Calculated properties

Q: What does PBEsol give for Ta2NbRu (P4/mmm)?
A: The lowest optical phonon frequency at Γ (imaginary shown as negative) is 121.3 cm-1.

Q: What does HSE06 give for Al2Mn (P4/mmm, no. 123) (cell parameters taken from MnGa2) (remark: doubtful)?
A: The lowest optical phonon frequency at Γ (imaginary shown as negative) is 146.8 cm-1.

Q: What does PBEsol give for VAg2PO6 (C2/m, no. 12) (under biaxial strain of -1% in the (010) plane)?
A: The lowest optical phonon frequency at Γ (imaginary shown as negative) is 14.10 cm-1, the average high-frequency dielectric constant is 5.456 and the orientationally averaged refractive index in the long-wavelength limit is 2.336.

Q: What does r2SCAN give for Ba2GaAl (R3m) (+1.5% biaxial strain in the (0001) plane)?
A: The lowest optical phonon frequency at Γ (imaginary shown as negative) is 53.10 cm-1.

Q: What does LDA give for AgV3 (Cmmm, no. 65)?
A: The lowest optical phonon frequency at Γ (imaginary shown as negative) is 36.92 cm-1.

Task: estimate the optPBE-vdW result for Pt2Ge (P63/mmc).
Answer: lowest optical phonon frequency at Γ (imaginary shown as negative) -110.8 cm-1

Q: What does PBEsol give for Zn4RbP3 (R-3m, no. 166)?
A: The lowest optical phonon frequency at Γ (imaginary shown as negative) is 43.61 cm-1.

Q: What does PBEsol give for Au2TiHf (P4mm, no. 99) (under an applied pressure of 7.5 GPa)?
A: The lowest optical phonon frequency at Γ (imaginary shown as negative) is 110.2 cm-1.